- Rb2TlUCl8 (P2/m): r2SCAN+U electric field gradient V_zz at Rb 5.19 ×10²¹ V/m², η_Q(Rb) 0.21, absolute value of the nuclear quadrupole coupling constant of rubidium 16.7 MHz, frequency of the uppermost Rb NQR line 8.43 MHz, electric field gradient V_zz at Tl -30.9 ×10²¹ V/m², η_Q(Tl) 0.11
- Hf5Sn2C3 (R-3m): r2SCAN electric field gradient V_zz at Sn -28.5 ×10²¹ V/m², η_Q(Sn) 0.00
- Rb2Mn3O4 (C2/c): r2SCAN+U electric field gradient V_zz at Rb -6.09 ×10²¹ V/m², η_Q(Rb) 0.60, absolute value of the nuclear quadrupole coupling constant of rubidium 19.7 MHz, frequency of the uppermost Rb NQR line 10.4 MHz
- Y2Pt8As (Amm2): r2SCAN electric field gradient V_zz at Y -5.44 ×10²¹ V/m², η_Q(Y) 0.36, electric field gradient V_zz at As 8.85 ×10²¹ V/m², η_Q(As) 0.57, absolute value of the nuclear quadrupole coupling constant of arsenic 66.5 MHz, frequency of the uppermost As NQR line 35.0 MHz